β-Si3N4(0001) (6.0 NH2/nm², 6.0 NH/nm²), surface N atom (bonded to 2 Si, and to Ga of the adsorbate; 1.4 Å below the adsorbate-free surface's top heavy atom) beside the adsorbed product of the step N-GaEt2* + NH3 → N-GaEt(NH2)* + C2H6 (earlier: GaEt3 binds at N-H and loses Et as C2H6), coverage 0.67 × 10¹⁴ cm⁻² by HSE06 ΔSCF on r²SCAN+rVV10 geometries (remark: its lab check passed, but had no case like this; the product may have lower forms) => N 1s binding energy (referenced to the vacuum level of the adsorbate-free surface, calibrated to one measured line) 400.19 eV, N 1s CLS relative to the substrate component -0.25 eV
reaction of [B(HO2)(OH)3]⁻ with H2O2 in water to give [B(HO2)2(OH)2]⁻ and H2O, ligand, in any protonation state: peroxide by ωB97M-V/C-PCM//B3LYP-D4 with no outer waters (remark: not checked against measurements, and ωB97M-V/SMD's mean absolute error on binding constants is 8.1 log units) => log K at 25 °C 1.8
cubic-phase TaN (100) surface, bare before adsorption, with 10.4 × 10¹⁴ F atoms/cm² adsorbed, 0.77 nm^2 surface supercell by rev-vdW-DF2//r²SCAN+rVV10 (remark: r2SCAN+rVV10's magnetism here may be an artefact; the slab may be too thin; the starting surface has a lower form) => φ 7.10 eV, shift in work function (ΔΦ) caused by the surface modification 3.58 eV
fluorinated anatase TiO2(001), with 4.7 terminal F per nm², etch step HBr(g) → Br (on 1 Ti) + H (on 1 O) (HBr splitting its H-Br bond, starting over Ti and O), 1.28 nm^2 surface supercell by RPBE//r²SCAN+rVV10 (remark: not checked against measurements; a higher saddle may lie on the way; the saddle covers only a later part of the step; the saddle covers only part of the step) => reverse activation energy 0.58 eV
gaseous RuCl2(CO)4⁻, doublet, in loosely held pieces, anion of: tetracarbonyldichlororuthenium by ωB97X-D3(BJ) => shortest Ru–Cl interatomic distance 2.420 Å, shortest Ru–C interatomic distance 1.867 Å
Ru(0001)-(2×2) with 0.25 ML of O in hcp sites, O atom (bonded to S) of intact adsorbed MeSO3H, coverage 0.99 × 10¹⁴ cm⁻² by PBEsol ΔSCF on r²SCAN+rVV10 geometries (remark: not checked against measurements; at best metastable, as a reacted form is lower) => core-level O 1s binding-energy shift (relative to O bonded to S in gaseous MeSO3H, after adding the adsorbate-free surface's work function) -1.28 eV
CuAl2 (I4/mcm), free-standing 0.99 nm thick (110) film, 9 atomic layers, both faces Al-terminated and cut 1.35 Å above the next Al layer, with 4.9 N atoms/nm² adsorbed in an ordered layer on the top face by r2SCAN meta-GGA => adsorption height of N relative to the highest film atom -0.050 Å, shortest N–Al adsorbate–substrate distance 1.81 Å
beta-Ga2O3 (C2/m), potassium replacing gallium, ground-state configuration in each charge state by r2SCAN meta-GGA (remark: not checked against measurements) => lowest eigenvalue of the elastic dipole tensor in charge state -2, with the Fermi level at the VBM (positive for lattice expansion) 17.4 eV, intermediate principal component of the defect elastic dipole in charge state -2, Fermi energy at the valence-band maximum, positive for a defect that expands the host 20.3 eV, largest eigenvalue of the defect force-dipole tensor at charge -2, with the Fermi level at the valence band edge (positive when the defect expands the lattice) 24.6 eV
Ta (Im-3m), step along [001] on the (110) surface, unreconstructed, one layer high, from the vicinal (210) surface with terraces 7.0 Å wide by r²SCAN+rVV10 on rescaled PBEsol geometries (remark: this method missed its lab check) => E_step per period along the step 489 meV, formation energy per unit length of step edge 148.1 meV/Å
reaction of [Ge(OH)5]⁻ with C3H4O4 in water to give [Ge(C3H2O4)(OH)3(H2O)]⁻ and H2O, ligand, in any protonation state: malonate by r²SCAN-D4/SMD//B3LYP-D4 with no outer waters (remark: not checked against measurements, and ωB97M-V/SMD's mean absolute error on binding constants is 8.1 log units) => log K at 25 °C 6.2
bare TiN(100) versus amorphous Al2O3 with 7.2 OH per nm², initial uptake of WF6 after the inhibitor acetic acid (100 Pa; a layer with a one-molecule gap in each cell wherever it stays), precursor pressure of 10 Pa by transition-state theory on optB88-vdW//r²SCAN+rVV10 (no better than guessing on published processes) (remark: r2SCAN+rVV10 missed its lab check on sticking probabilities; first steps on ideal surfaces, not a film's selectivity; one patch of a glass that a learned potential made; the limits are for a further step that takes 1 s or no time; the slab has a lower form; this approach missed its lab check on selectivity; uptake on TiN(100) is rough) => lower-bound estimate of the decadic logarithm of the uptake-rate ratio of TiN(100) to Al2O3 at 250 °C 6.7, upper limit of log10 of the uptake rate on TiN(100) over that on Al2O3 at 250 °C 15.7
ligand detachment step [Al(N(CH3)2)(Me-amd)]_ad → [Al(N(CH3)2)]_ad + [Me-amd]_ad on the Al/Sc-terminated Al3Sc(111) slab, Me-amd: N,N'-dimethylacetamidinate by RPBE//rev-vdW-DF2 (remark: DFT didn't follow the whole path) => activation barrier relative to the adsorbed reactant 1.31 eV
rutile TiO2 with 1 Ti replaced by Zn and 1 oxygen vacancy in a supercell of 16 formula units, minimum-energy configuration among those examined, no residual stress, sp. gr. Cm, rutile parent-cell axes (a ≤ b) by PBEsol on r²SCAN+rVV10 geometries (remark: not checked against measurements) => average Born effective charge of O along the a axis -2.92 e, avg. O Born effective charge (BEC, bb component) -2.92 e, average c-axis Born charge of oxygen -3.56 e
Cu (111), bare, inhibitor layer of benzotriazole (bound by benzotriazole → C6H4N3* + ½ H2), A = 1.48 nm², θ = 0.7 molecules nm⁻² by r²SCAN+rVV10 => E_vac − EF 4.49 eV
cleavage of the Sc(NCO)2–NCO bond in gas-phase Sc(NCO)3 by PBE0-D3(BJ)//ωB97X-D3(BJ) (remark: not checked against measurements) => BDE(0 K) 5.21 eV
tetragonal (P42/nmc) ZrO2 with Y on 6.25% of the cation sites and compensating vacancies on 1.56% of the O sites, stress-free, one quasi-random Zr30Y2O63 cell by HSE06 hybrid DFT (remark: the same calculation in r2SCAN+rVV10 missed its lab check) => εr^S (static, mean) 43.4, minimum principal static dielectric constant (clamped, constant strain) 20.9, median principal value of the static relative permittivity tensor, constant strain 53.5, ε_max^S (static, largest principal value) 55.8